Formula  Case  Theory  Remark  Result
amorphous Ga-Zn oxide (Ga:Zn = 2:1)  Ga atom (bonded to 4 O; 3.50 Å from the defect) at an O vacancy (charge 0; the missing O was bonded to 2 Ga and 2 Zn; nearest metals Ga at 1.6 Å, Ga at 1.8 Å, Zn at 2.5 Å, Zn at 2.6 Å and Zn at 2.8 Å)  r2SCAN  such values missed their lab check; a learned potential made the glass  ⁷¹Ga quadrupolar coupling constant C_Q 14.9 MHz; asymmetry parameter η of the electric field gradient tensor 0.43
amorphous Ga2O3  Ga atom (bonded to 5 O; 2.87 Å from the defect) at interstitial H (charge -1; as H on metal; nearest metals Ga at 1.7 Å, Ga at 1.8 Å, Ga at 2.6 Å, Ga at 2.9 Å and Ga at 3.2 Å)  HSE06 on r²SCAN geometries  such values missed their lab check; a learned potential made the glass; usually not the lowest form at this charge  ⁷¹Ga quadrupolar coupling constant C_Q 8.1 MHz
a-InGaZnO (In:Ga:Zn = 1:4:1)  Ga atom (bonded to 5 O at 1.86 to 2.12 Å), defect-free, quenched sample 5  LAK on r²SCAN geometries  such values missed their lab check; a learned potential made the glass  ⁷¹Ga quadrupolar coupling constant C_Q -29.0 MHz
amorphous oxide of In and Ga in the atomic ratio 1:5  Ga atom (bonded to 5 O; 3.37 Å from the defect) at an O vacancy (charge 0; the missing O was bonded to 3 Ga; nearest metals Ga at 1.5 Å, Ga at 1.5 Å, Ga at 3.4 Å, Ga at 3.7 Å and Ga at 3.7 Å)  r2SCAN  such values missed their lab check; a learned potential made the glass; includes a lasting rearrangement of the glass  ⁷¹Ga quadrupolar coupling constant C_Q 16.4 MHz; asymmetry parameter η of the electric field gradient tensor 0.44
amorphous oxide of Ga and Zn in the atomic ratio 5:1  Ga atom (bonded to 5 O; 3.34 Å from the defect) at an O vacancy holding one H (charge +1; as H on metal; the missing O was bonded to 3 Ga; nearest metals Ga at 1.6 Å, Ga at 2.0 Å, Ga at 3.0 Å, Ga at 3.1 Å and Zn at 3.3 Å)  LAK on r²SCAN geometries  such values missed their lab check; a learned potential made the glass; includes a lasting rearrangement of the glass  ⁷¹Ga quadrupolar coupling constant C_Q -17.9 MHz
amorphous In-Ga oxide (In:Ga = 1:2)  Ga atom (bonded to 4 O; to 5 O without the defect; 3.72 Å from the defect) at an O vacancy with one H 3.4 Å away (charge +1; as H on metal; the missing O was bonded to 1 In and 3 Ga; the metals nearest to the vacant site are Ga at 1.8 Å, Ga at 2.0 Å, Ga at 2.2 Å, In at 2.7 Å and Ga at 3.3 Å)  LAK on r²SCAN geometries  such values missed their lab check; a learned potential made the glass  ⁷¹Ga quadrupolar coupling constant C_Q 12.4 MHz
a-InGaZnO (In:Ga:Zn = 2:3:1)  Ga atom (bonded to 4 O; 3.57 Å from the defect) at interstitial H (charge -1; as H on metal; nearest metals Zn at 1.7 Å, Zn at 2.0 Å, In at 2.4 Å, In at 2.8 Å and Ga at 3.6 Å)  r2SCAN  such values missed their lab check; a learned potential made the glass; usually not the lowest form at this charge; includes a lasting rearrangement of the glass; the sign means little, as η is near 1  ⁷¹Ga quadrupolar coupling constant C_Q -12.8 MHz; asymmetry parameter η of the electric field gradient tensor 0.91
low-density amorphous structure of InGaZnO4 at 5.24 grams per cubic centimetre  Ga atom (with a share of the trapped electrons; neighbours O at 1.86, 1.93 and 1.93 Å; nearest metal Ga at 2.55 Å; 1.32 Å from the defect) at an O vacancy (charge 0; the missing O was bonded to 2 Ga and 1 Zn; nearest metals Ga at 1.3 Å, Ga at 1.5 Å, Zn at 3.1 Å, Ga at 3.9 Å and In at 3.9 Å)  HSE06 on r²SCAN geometries  such values missed their lab check; a learned potential made the glass  ⁷¹Ga quadrupolar coupling constant C_Q -15.1 MHz; asymmetry parameter η of the electric field gradient tensor 0.57
amorphous oxide of Ga and Zn in the atomic ratio 1:1  Ga atom (bonded to 5 O; to 4 O without the defect; 2.49 Å from the defect) at interstitial H (charge +1; as a hydroxyl; nearest metals Zn at 2.5 Å, Ga at 2.5 Å, Ga at 2.5 Å, Ga at 2.6 Å and Zn at 2.8 Å)  HSE06 on r²SCAN geometries  such values missed their lab check; a learned potential made the glass; includes a lasting rearrangement of the glass  ⁷¹Ga quadrupolar coupling constant C_Q 24.8 MHz